First-principles data

We ran LAK on r²SCAN geometries on a Zn atom (bonded to 5 O at 1.94 to 2.23 Å) in amorphous InGaZnO4 of low density (5.53 g/cm³) (defect-free, quenched sample 2) (remark: such values missed their lab check; a learned potential made the glass) and found that its C_Q (e²qQ/h) of ⁶⁷Zn is 16.2 MHz.